Calculated properties

the gas-phase protolysis SnCl4 + CH3SH → Sn(CH3S)Cl3 + HCl by transition-state theory with Eckart tunneling on PBE0-D3(BJ)//ωB97X-D3(BJ) (remark: the same calculation in ωB97M-V missed its lab check on rates) → log10 k at 100 °C (high-pressure limit, k in cm³ molecule⁻¹ s⁻¹) -18.8, log10 k at 200 °C (high-pressure limit, k in cm³ molecule⁻¹ s⁻¹) -17.8, log10 k at 300 °C (high-pressure limit, k in cm³ molecule⁻¹ s⁻¹) -17.1, log10 k at 400 °C (high-pressure limit, k in cm³ molecule⁻¹ s⁻¹) -16.5
SiO₂ on a 4H-SiC(11̄00) substrate, Si atom (bonded to 4 O at 1.58 to 1.81 Å; 3.9 Å from the defect's centre; 3.0 Å into the amorphous SiO2 from the interface) at an O vacancy (charge +1; spin moment 1 μB; 4.6 Å into the amorphous SiO2 from the interface) in a stack by HSE06 ΔSCF (remark: atoms' shifts narrowly missed their lab check; one small model of the interface; the mean of any spin-split line; atoms move off their sites; the frozen core made Si's shifts 12% too large in test molecules; not converged with the cell's size) → ΔEB(Si 2p) relative to the same atom in the defect-free system 0.84 eV
HfO₂(1̄11) (monoclinic, clean surface), surface O atom (bonded to 3 Hf, and to Hf of the adsorbate; 1.3 Å below the adsorbate-free surface's top heavy atom) beside the adsorbed product of the step Hf(NMe2)3* → Hf(NMe2)2* + NMe2* (earlier: Hf(NMe2)4 dissociates at its bond to NMe2), coverage = 0.76/nm2 by r2SCAN ΔSCF on r2SCAN+rVV10 geometries (remark: its lab check passed, but had no case like this; the product may have lower forms) → O 1s core-level binding energy (CLBE, from the surface's pre-adsorption vacuum level, aligned to one measured peak) 535.13 eV, oxygen 1s core-electron binding energy shift (ΔCEBE) from the same level in the substrate -0.35 eV, O 1s initial-state shift vs. the substrate line -0.38 eV, relaxation contribution to the O 1s chemical shift with respect to the substrate peak 0.03 eV
oxidation of the Ge–Si bond in Ge(OH)₃-SiH₃ (a cluster model of SiGe) by aqueous H₂O₂ in the presence of NH₃, microsolvated by 3 additional waters, 1 M etchant with its components preassociated, oxidation via a stepwise route by r2SCAN-D4/SMD//B3LYP-D4 (remark: this method missed its lab check; no saddle was found, so a constrained structure stands in for it) → Gibbs free energy of TS2 (Ge–Si bond cleavage) relative to the separated reactants at 25 °C 15.0 kJ mol⁻¹